Simulation summary

the study of doping limits (r2SCAN+rVV10, against HSE06's band edges) gives Ba6ZrS8 (Fm-3m) an n-type Fermi-level limit below EC of 0.171 eV and a p-type pinning energy relative to the VBM of 1.05 eV.
r²SCAN gives CrWO4 (C2/m) a shear elastic modulus of 129 GPa and a Young's modulus E of 332 GPa.
HSEsol gives SrZn2O3 (Cmc21) a formation energy of -2.01 eV atom⁻¹.
r2SCAN+rVV10 predicts that LiLa2Se3 (P-3m1) has a net magnetic moment μ of 0.00 μB/atom.
r²SCAN predicts that Ta3W2 (I4/mmm) has a formation energy of -0.09 eV atom⁻¹.
an optimally tuned hybrid (PBE-based) predicts that WN2 (P6422) has a tuned short-range Hartree–Fock exchange fraction of 13.8 % and a spatial spread of the Wannier orbital on which the hybrid functional is tuned of 1.92 Å².
r²SCAN predicts that Ta2NbRu3 (Pmma) has a bulk elastic modulus of 262 GPa.
r²SCAN predicts that Y3Ni3Zn (Cmcm) has a bulk elastic modulus of 90 GPa.